DFT results

TaNbRu4Rh2 (Pmm2) by r²SCAN → density of states within about 0.4 eV of the Fermi level 0.906 states/eV per atom
cubic F₆Fr₂KRu (#225), neutral Ru self-interstitial (Ruᵢ), 30-atom supercell by GGA-PBEsol → density of states within about 0.4 eV of the Fermi level 0.505 states/eV per atom, spin polarisation near the Fermi level -61.34 %, net spin moment of the cell 5 μB, largest spin moment on one atom 2.145 μB
MgIr4Zn2Ga (P4/mmm), neutral Zn vacancy (site 1 of 2), 32-atom cell by HSE → density of states within about 0.4 eV of the Fermi level 0.371 states/eV per atom
trigonal C₅Nb₂Si₂Zr (#156) by SCAN → density of states within about 0.4 eV of the Fermi level 0.268 states/eV per atom
rhombohedral CoIrLa₆Pt₂ (#146) by GGA-PBEsol → density of states within about 0.4 eV of the Fermi level 0.781 states/eV per atom
trigonal Al₂Mg₃Pd₄ (#164), Cd dopant on a Pd site (CdPd) (8-fold site), sublattice concentration 1/16 by GGA-PBEsol → density of states within about 0.4 eV of the Fermi level 0.347 states/eV per atom
4H-NbSe₂, Te dopant on a Se site (TeSe) (site 1 of 4), x_Te = 4.17% by r²SCAN+D3(BJ) → density of states within about 0.4 eV of the Fermi level 0.725 states/eV per atom
hexagonal PoTi (#194) by r²SCAN → density of states within about 0.4 eV of the Fermi level 0.948 states/eV per atom
orthorhombic Au₅In₂Pd (#55), neutral missing Au atom (VAu) (site 3 of 3), 32-atom supercell by HSE03 → density of states within about 0.4 eV of the Fermi level 0.293 states/eV per atom
cubic IrSn₂ (#225), Pt dopant on an Ir site (PtIr), sublattice concentration 1/8 by optB86b-vdW → density of states within about 0.4 eV of the Fermi level 0.426 states/eV per atom
monoclinic C₅MoTa₂Zr₂ (#8) by r²SCAN+SOC → density of states within about 0.4 eV of the Fermi level 0.290 states/eV per atom
Ag2La4HgSn (Pmmm), Cd substituting for Ag (site 2 of 2), 25% Cd by MS0 → density of states within about 0.4 eV of the Fermi level 0.929 states/eV per atom